{"formula": "Co5Ni3", "sg": "Cmmm", "xc": "r²SCAN", "E_f [eV per atom]": 0.00}
{"formula": "Sr3YFe2O9", "sg": "P-3m1", "xc": "r2SCAN+U", "E_f [eV per atom]": -2.51}
{"formula": "BaPt4Sb6", "sg": "C2/c", "xc": "r2SCAN+rVV10", "E_f [eV per atom]": -0.71}
{"formula": "CuMn10N8", "sg": "C2/m", "xc": "r²SCAN", "E_f [eV per atom]": -0.47}
{"formula": "Ag4SnF10", "sg": "I4/m", "xc": "r²SCAN", "E_f [eV per atom]": -1.70}
{"formula": "Cr5MnSi2", "sg": "P-4m2", "xc": "r²SCAN", "E_f [eV per atom]": -0.15}
{"formula": "CaPdZn2", "sg": "Pnma", "xc": "r²SCAN", "E_f [eV per atom]": -0.53}
{"formula": "LaCu2CmO4", "sg": "P-3m1", "xc": "r²SCAN", "E_f [eV per atom]": -2.41}
{"formula": "K2NaRhCl6", "sg": "P-3m1", "xc": "r2SCAN+rVV10", "E_f [eV per atom]": -1.73}
{"formula": "Au12In5Si2", "sg": "C2/m", "xc": "r²SCAN", "E_f [eV per atom]": -0.10}
{"formula": "La3ZnIn3", "sg": "C2/m", "xc": "r²SCAN", "E_f [eV per atom]": -0.60}
{"formula": "KFe(NO3)(PO4)", "sg": "P-1", "xc": "r2SCAN+U", "E_f [eV per atom]": -1.73}
{"formula": "Rb3Bi2As", "sg": "C2/c", "xc": "r2SCAN+rVV10", "E_f [eV per atom]": -0.46}
{"formula": "Fe3Co2", "sg": "I4/mmm", "xc": "r²SCAN", "E_f [eV per atom]": -0.19}
{"formula": "ZnMnF5", "sg": "P21/c", "xc": "r2SCAN+U", "E_f [eV per atom]": -2.67}
{"formula": "K2Cu2ZrTe4", "sg": "C222", "xc": "r2SCAN+rVV10", "E_f [eV per atom]": -0.85}
{"formula": "ordered ZnGa0.5Al1.5", "sg": "C2/m", "xc": "r²SCAN", "E_f [eV per atom]": 0.06}
{"formula": "Li4Ni3Ti3Sn2O16", "sg": "P1", "xc": "r2SCAN+U", "E_f [eV per atom]": -2.24}
{"formula": "CaMg3Zn3", "sg": "P21/m", "xc": "r²SCAN", "E_f [eV per atom]": -0.09}
{"formula": "Pr2H4S", "sg": "R-3m", "xc": "r²SCAN", "E_f [eV per atom]": -1.14}
{"formula": "ScNi6Al6", "sg": "Immm", "xc": "r²SCAN", "E_f [eV per atom]": -0.61}
{"formula": "LaGdNi4In2", "sg": "Pmm2", "xc": "r²SCAN", "E_f [eV per atom]": -0.43}
{"formula": "LiMnGeO4", "sg": "Imma", "xc": "r2SCAN+U", "E_f [eV per atom]": -2.09}
{"formula": "ordered TlBa0.5Ca0.5Cl3", "sg": "P21/c", "xc": "r2SCAN+rVV10", "E_f [eV per atom]": -2.19}
{"formula": "Ba2In3Sn4", "sg": "Cmce", "xc": "r²SCAN", "E_f [eV per atom]": -0.46}
{"formula": "Na4Pu3HfS8", "sg": "R-3m", "xc": "r²SCAN", "E_f [eV per atom]": -1.87}
{"formula": "Au8Zn2Sn", "sg": "C2/m", "xc": "r²SCAN", "E_f [eV per atom]": -0.10}
{"formula": "La4SiSbN", "sg": "Cmcm", "xc": "r2SCAN+rVV10", "E_f [eV per atom]": -1.11}
{"formula": "YTa2Ru3", "sg": "P4/mmm", "xc": "r²SCAN", "E_f [eV per atom]": -0.46}
{"formula": "AgAu2GaTe4", "sg": "I-42m", "xc": "r2SCAN+rVV10", "E_f [eV per atom]": -0.09}
{"formula": "CaIr2Al2", "sg": "P4/mbm", "xc": "r²SCAN", "E_f [eV per atom]": -0.80}
{"formula": "Sc2HfFe", "sg": "Pnma", "xc": "r²SCAN", "E_f [eV per atom]": 0.07}